[r2SCAN meta-GGA] monoclinic hafnium dioxide, Ir interstitial (Irᵢ), charge +3 (remark: such values missed their lab check): initial-state O 1s binding-energy shift from the perfect crystal (mean over 2 atoms 2.0 Å from the defect's centre, the lower in value of 2 sorts there) = 1.52 eV, initial-state O 1s binding-energy shift from the perfect crystal (mean over 2 atoms 2.0 Å from the defect's centre, the higher in value of 2 sorts there) = 1.70 eV, initial-state O 1s binding-energy shift from the perfect crystal (mean over 2 atoms 2.2 Å from the defect's centre) = 1.36 eV, initial-state O 1s binding-energy shift from the perfect crystal (mean over 2 atoms 3.1 Å from the defect's centre) = 0.48 eV, initial-state O 1s binding-energy shift from the perfect crystal (one atom 3.4 Å from the defect's centre) = 0.47 eV, initial-state O 1s binding-energy shift from the perfect crystal (mean over 2 atoms 4.1 Å from the defect's centre) = 0.87 eV
[r2SCAN meta-GGA] HZO (HfZrO₄) in No. 7, C–N complex (C_O–N_O), polar orthorhombic phase, Hf and Zr in alternate (001) planes, charge +3, on the O site with 2 Hf at 2.04 to 2.13 Å and 1 Zr at 2.17 Å and the O site with 2 Hf at 2.13 to 2.25 Å and 2 Zr at 2.13 to 2.26 Å (remark: such values missed their lab check): initial-state O 1s binding-energy shift from the perfect crystal (one atom 3.3 Å from the defect's centre, the higher in value of 2 sorts there) = 0.71 eV, initial-state O 1s binding-energy shift from the perfect crystal (one atom 3.4 Å from the defect's centre) = 0.59 eV, initial-state O 1s binding-energy shift from the perfect crystal (one atom 3.9 Å from the defect's centre) = 0.63 eV, initial-state O 1s binding-energy shift from the perfect crystal (one atom 4.0 Å from the defect's centre) = 0.63 eV, initial-state O 1s binding-energy shift from the perfect crystal (one atom 4.7 Å from the defect's centre) = 0.63 eV
[r2SCAN meta-GGA] alpha-aluminium oxide, H–H complex (Hᵢ–Hᵢ), charge 0 (remark: such values missed their lab check): initial-state O 1s binding-energy shift from the perfect crystal (mean over 4 atoms 2.1 Å from the defect's centre, the lower in value of 2 sorts there) = -0.03 eV, initial-state O 1s binding-energy shift from the perfect crystal (mean over 2 atoms 2.1 Å from the defect's centre, the higher in value of 2 sorts there) = 0.06 eV
[r2SCAN meta-GGA] wurtzite zinc(II) oxide, vacancy–vacancy complex (Vac_O–Vac_Zn), charge 0 (remark: such values missed their lab check): initial-state O 1s binding-energy shift from the perfect crystal (mean over 2 atoms 2.6 Å from the defect's centre) = -1.21 eV, initial-state O 1s binding-energy shift from the perfect crystal (one atom 2.7 Å from the defect's centre) = -1.19 eV, initial-state O 1s binding-energy shift from the perfect crystal (one atom 3.8 Å from the defect's centre) = 0.39 eV, initial-state O 1s binding-energy shift from the perfect crystal (one atom 4.1 Å from the defect's centre) = 0.44 eV
[r2SCAN meta-GGA] rhombohedral perovskite lanthanum aluminum oxide, N incorporated on the O sublattice (N_O), charge -1 (remark: such values missed their lab check): initial-state O 1s binding-energy shift from the perfect crystal (mean over 2 atoms 2.7 Å from the defect's centre) = -0.18 eV, initial-state O 1s binding-energy shift from the perfect crystal (mean over 6 atoms 2.8 Å from the defect's centre) = -0.17 eV, initial-state O 1s binding-energy shift from the perfect crystal (one atom 3.6 Å from the defect's centre) = -0.09 eV, initial-state O 1s binding-energy shift from the perfect crystal (one atom 3.8 Å from the defect's centre) = -0.19 eV
[r2SCAN meta-GGA] low quartz (silicon dioxide), Ge–vacancy complex (Ge_Si–Vac_O), charge 0 (remark: such values missed their lab check): initial-state O 1s binding-energy shift from the perfect crystal (one atom 2.1 Å from the defect's centre, the lower in value of 2 sorts there) = -0.24 eV, initial-state O 1s binding-energy shift from the perfect crystal (one atom 2.1 Å from the defect's centre, the higher in value of 2 sorts there) = -0.17 eV, initial-state O 1s binding-energy shift from the perfect crystal (one atom 2.2 Å from the defect's centre) = -0.36 eV, initial-state O 1s binding-energy shift from the perfect crystal (one atom 2.8 Å from the defect's centre, the lower in value of 2 sorts there) = 0.28 eV, initial-state O 1s binding-energy shift from the perfect crystal (one atom 2.8 Å from the defect's centre, the higher in value of 2 sorts there) = 0.35 eV, initial-state O 1s binding-energy shift from the perfect crystal (one atom 2.9 Å from the defect's centre) = 0.39 eV
[r2SCAN meta-GGA] anatase (titania), Mg–vacancy complex (Mg_Ti–Vac_O), charge 0 (remark: such values missed their lab check): initial-state O 1s binding-energy shift from the perfect crystal (one atom 4.1 Å from the defect's centre) = 0.51 eV
[r2SCAN meta-GGA] rutile SnO2 in P42/mnm, F on O's site next to a vacancy of Sn, charge -3 (remark: such values missed their lab check): initial-state O 1s binding-energy shift from the perfect crystal (one atom 2.2 Å from the defect's centre) = -2.36 eV, initial-state O 1s binding-energy shift from the perfect crystal (mean over 2 atoms 2.4 Å from the defect's centre) = -2.35 eV, initial-state O 1s binding-energy shift from the perfect crystal (one atom 2.7 Å from the defect's centre) = -2.68 eV, initial-state O 1s binding-energy shift from the perfect crystal (mean over 2 atoms 3.1 Å from the defect's centre) = -0.81 eV, initial-state O 1s binding-energy shift from the perfect crystal (mean over 2 atoms 3.2 Å from the defect's centre) = -0.89 eV, initial-state O 1s binding-energy shift from the perfect crystal (one atom 3.3 Å from the defect's centre) = -2.70 eV
[r2SCAN meta-GGA] bixbyite indium sesquioxide, F–vacancy complex (F_O–Vac_In), charge -2, on the In site with 6 O at 2.18 Å (remark: such values missed their lab check): initial-state O 1s binding-energy shift from the perfect crystal (mean over 2 atoms 2.5 Å from the defect's centre) = -1.40 eV, initial-state O 1s binding-energy shift from the perfect crystal (mean over 2 atoms 2.9 Å from the defect's centre) = -1.58 eV, initial-state O 1s binding-energy shift from the perfect crystal (one atom 3.2 Å from the defect's centre) = -0.44 eV, initial-state O 1s binding-energy shift from the perfect crystal (one atom 3.3 Å from the defect's centre) = -0.45 eV, initial-state O 1s binding-energy shift from the perfect crystal (one atom 3.5 Å from the defect's centre, the lower in value of 2 sorts there) = -0.75 eV, initial-state O 1s binding-energy shift from the perfect crystal (one atom 3.5 Å from the defect's centre, the higher in value of 2 sorts there) = -0.27 eV
[r2SCAN meta-GGA] MgO in Fm-3m, F on O's site next to a vacancy of O, charge +1 (remark: such values missed their lab check): initial-state O 1s binding-energy shift from the perfect crystal (mean over 2 atoms 2.6 Å from the defect's centre) = 0.51 eV, initial-state O 1s binding-energy shift from the perfect crystal (mean over 4 atoms 3.9 Å from the defect's centre) = 0.46 eV, initial-state O 1s binding-energy shift from the perfect crystal (one atom 4.4 Å from the defect's centre) = 0.44 eV
[r2SCAN meta-GGA] cubic scandium(III) oxide in No. 206, F incorporated on the O sublattice (F_O), charge -1 (remark: such values missed their lab check): initial-state O 1s binding-energy shift from the perfect crystal (one atom 3.1 Å from the defect's centre, the highest in value of 3 sorts there) = -0.03 eV, initial-state O 1s binding-energy shift from the perfect crystal (one atom 3.5 Å from the defect's centre, the lower in value of 2 sorts there) = -0.26 eV, initial-state O 1s binding-energy shift from the perfect crystal (one atom 3.5 Å from the defect's centre, the higher in value of 2 sorts there) = -0.08 eV, initial-state O 1s binding-energy shift from the perfect crystal (one atom 4.3 Å from the defect's centre) = -0.36 eV
[r2SCAN meta-GGA] sinoite (disilicon dinitride oxide), O-on-N antisite defect (O_N), charge -1 (remark: such values missed their lab check): initial-state O 1s binding-energy shift from the perfect crystal (one atom 0.6 Å from the defect's centre) = -1.70 eV, initial-state O 1s binding-energy shift from the perfect crystal (one atom 2.5 Å from the defect's centre) = -1.22 eV, initial-state N 1s binding-energy shift from the perfect crystal (one atom 2.6 Å from the defect's centre) = -0.89 eV, initial-state N 1s binding-energy shift from the perfect crystal (mean over 2 atoms 2.7 Å from the defect's centre) = -0.56 eV, initial-state O 1s binding-energy shift from the perfect crystal (one atom 2.9 Å from the defect's centre) = -0.89 eV, initial-state N 1s binding-energy shift from the perfect crystal (one atom 3.1 Å from the defect's centre, the lower in value of 2 sorts there) = -1.20 eV